First-principles data

r2SCAN+rVV10 predicts that monoclinic (P21/c) HfO2 with Al on 6.25% of the cation sites and H on 3.12% of the anion sites (stress-free, one quasi-random Hf30Al2O62H2 cell) has an effective coordination number of H of 2.3 and a mean bond length of H of 2.046 Å.